Compound & System & Method & Remark & log₁₀ k$_{ub}$ (s⁻¹), upper bound at T = 300 °C and p(N$_2$) = 100 Pa \\
\hline
gas-phase reaction WH2Cp2 → WH2Cp + Cp & - & a collision-limit estimate on PBE0-D3(BJ) with Lindemann falloff & not checked against measurements; a ground state's spin is unsure; the products need a change of spin & -25.3 \\
gas-phase reaction CH2C(OH)CHCO → CH2C(CH)OH + CO & - & a collision-limit estimate on ωB97M-V//PBE0-D3(BJ) with Lindemann falloff & not checked against measurements; a species has a lower, rearranged form; the products need a change of spin & -7.8 \\
gas-phase reaction AlH2Cp → AlH + CpH & - & transition-state theory on ωB97M-V//PBE0-D3(BJ) with Lindemann falloff & this method missed its lab check on main-group rates; a bond opens before this saddle, over an unknown barrier & -7.1 \\
the gas-phase reaction SiH2(CH3)2 → SiH2CH3 + CH3 & - & a collision-limit estimate on ωB97M(2)//PBE0-D3(BJ) with Lindemann falloff & not checked against measurements & -16.2 \\
gas-phase reaction Ru(EtCp)2 → Ru(cyclo[C(CH2)CHCHCHCH])(EtCp) + CH3 & - & a collision-limit estimate on PBE0-D3(BJ) with Lindemann falloff & not checked against measurements & -10.4 \\
gas-phase reaction Al(C2H5)I2 → Al(C2H5)I + I & - & a collision-limit estimate on ωB97M(2)//PBE0-D3(BJ) with Lindemann falloff & not checked against measurements & -14.1 \\
the gas-phase reaction Si(CH3)3(OC(CH3)(CHC(CH3)(O))) → Si(CH3)3(OC(CH2)(CHC(CH3)(O))) + H & - & a collision-limit estimate on PBE0-D3(BJ) with Lindemann falloff & not checked against measurements & -15.9 \\
gas-phase reaction Al(CH3CH(CH3)O)(N(CH3)2)2 → Al(N(CH3)2)2(CH3CHO) + CH3 & - & a collision-limit estimate on ωB97M-V//PBE0-D3(BJ) with Lindemann falloff & not checked against measurements & -13.0 \\
gas-phase reaction cyclo[C(CHCH2)CHCHCHCHCH] → cyclo[C(CHCH)CHCHCHCHCH] + H & - & a collision-limit estimate on r2SCAN-D4//PBE0-D3(BJ) with Lindemann falloff & not checked against measurements & -23.4 \\
gas-phase reaction CH3NHCHCH2 → CH3NCHCH2 + H & - & a collision-limit estimate on r2SCAN-D4//PBE0-D3(BJ) with Lindemann falloff & not checked against measurements & -14.1 \\
gas-phase reaction AlHBr2 → AlBr2 + H & - & a collision-limit estimate on CCSD(T)//PBE0-D3(BJ) with Lindemann falloff & not checked against measurements & -18.6 \\
gas-phase reaction Pt(MeCp)(CH3)3 → Pt(CH3)3 + MeCp & - & a collision-limit estimate on CCSD(T)//PBE0-D3(BJ) with Lindemann falloff & not checked against measurements & -7.9 \\
the gas-phase reaction CH3N(CH3)CH2CHNCH3 → CH3N(CH3)CH2CHN + CH3 & - & a collision-limit estimate on PBE0-D3(BJ) with Lindemann falloff & not checked against measurements & -8.9 \\
gas-phase reaction H2O2 → 2 OH & - & a collision-limit estimate on ωB97M-V//PBE0-D3(BJ) with Lindemann falloff & not checked against measurements & -8.1 \\
the gas-phase reaction SiH3Br → SiH3 + Br & - & a collision-limit estimate on ωB97M-V//PBE0-D3(BJ) with Lindemann falloff & not checked against measurements & -20.6 \\
gas-phase reaction HI → H + I & - & a collision-limit estimate on ωB97M(2)//PBE0-D3(BJ) with Lindemann falloff & not checked against measurements & -19.4 \\
gas-phase reaction ZrCpCl3 → ZrCl3 + Cp & - & a collision-limit estimate on r2SCAN-D4//PBE0-D3(BJ) with Lindemann falloff & not checked against measurements & -16.7 \\
gas-phase reaction NbBr4 → NbBr3 + Br & - & a collision-limit estimate on ωB97M-V//PBE0-D3(BJ) with Lindemann falloff & not checked against measurements & -13.0 \\
gas-phase reaction CH3CH(CH3)NH2 → CH3CHCH3 + NH2 & - & a collision-limit estimate on ωB97M(2)//PBE0-D3(BJ) with Lindemann falloff & not checked against measurements & -13.7 \\
gas-phase reaction Al(N(CH3)2)(C2H5)2 → Al(N(CH3)2)(C2H5) + C2H5 & - & a collision-limit estimate on CCSD(T)//PBE0-D3(BJ) with Lindemann falloff & not checked against measurements & -9.7 \\
gas-phase reaction NbH3Cp2 → NbH2Cp2 + H & - & a collision-limit estimate on PBE0-D3(BJ) with Lindemann falloff & not checked against measurements & -5.4 \\
gas-phase reaction Al(N(CH3)2)2(acac) → Al(N(CH3)2)2 + acac & acac: acetylacetonate & a collision-limit estimate on CCSD(T)//PBE0-D3(BJ) with Lindemann falloff & not checked against measurements & -29.6 \\
the gas-phase reaction RuH2(PF3)4 → RuH2(PF3)3 + PF3 & - & a collision-limit estimate on ωB97M(2)//PBE0-D3(BJ) with Lindemann falloff & not checked against measurements & 1.0 \\
gas-phase reaction CHCCHCCF2 → CHCCHCCF + F & - & a collision-limit estimate on ωB97M-V//PBE0-D3(BJ) with Lindemann falloff & not checked against measurements & -23.8 \\